DFT results

L12 NbCo3 (Pm-3m) / DFT-r2SCAN / volume: 11.7 Å³/atom
Mg2CdZnS4 (Amm2) / DFT-r2SCAN / density: 3.267 g/cm³ / mean distance to the nearest neighbour: 2.404 Å / lattice constant a: 3.992 Å / lattice constant b: 8.023 Å / lattice constant c: 11.26 Å / mean distance from S to its 4 nearest neighbours: 2.447 Å
LuHBr2 (P63/mmc) / r2SCAN+D3(BJ) / formation energy: -1.82 eV/atom
Ba5In (P4/mmm, no. 123) / r2SCAN+SOC / volume: 57.3 Å³/atom
SrCaAg2Zn2Si4 (C222, no. 21) / DFT-HSE06 / calculated band gap: 0.00 eV
Cd3ZnTe4 (P3m1) / LDA+SOC (remark: doubtful: the gap is so narrow that the bands may be crossed or inverted) / calculated band gap: 0.10 eV
Mg3Y2Hf (P4/mmm, no. 123) / DFT-r2SCAN / volume: 25.3 Å³/atom
NaBiSTe (R3m, no. 160) / DFT-r2SCAN / lattice constant a: 4.255 Å / lattice constant c: 21.62 Å / density: 5.754 g/cm³ / mean distance to the nearest neighbour: 2.953 Å